First-principles data

compound; space group; functional; optical absorption per unit volume of a small spherical particle in water between 400 and 700 nm [μm²/μm³]; optical absorption per unit volume of a small spherical particle in water between 700 and 1350 nm [μm²/μm³]
Sr₂RhPdN (strontium rhodium palladium nitride); P4/mmm; r²SCAN; 26; 5.7
Rb2YbNb2O7; I4/mmm; r²SCAN; 1.7; 4.4
Ti₃NbPt₁₂ intermetallic; P4/mmm; r²SCAN; 5.8; 2.6
Pr₂Ni₂In intermetallic; P4/mbm; r²SCAN; 17; 5.2
La₂Pd₄AuSn₃ intermetallic; P4̄m2; r²SCAN; 24; 7.3
Ca₃Au intermetallic; Cmcm; r²SCAN; 66; 6.1
CaHfTiPt₂ intermetallic; I4̄m2; r²SCAN; 20; 7.4
YZrSn intermetallic; P4/nmm; r²SCAN; 16; 5.9
Sr₂Pt₄CuAl₃ intermetallic; P4̄m2; r²SCAN; 26; 5.2
Ba₂Pt₄AgBi₃ intermetallic; P4̄m2; r2SCAN+rVV10; 20; 7.9
MgPt₉Sn₂ intermetallic; P4/mmm; r²SCAN; 11; 2.9
YPd₅Ag₂ intermetallic; I4/mmm; r²SCAN; 16; 4.9
SrAg4In4; I4/m; r²SCAN; 11; 3.1
Y₃Ag₃Ga₈ intermetallic; Immm; r²SCAN; 10; 3.6
Y₈P₃SeS₄; R3̄m; r²SCAN; 23; 21
ZrGe (zirconium germanide); Fm3̄m; r²SCAN; 14; 4.8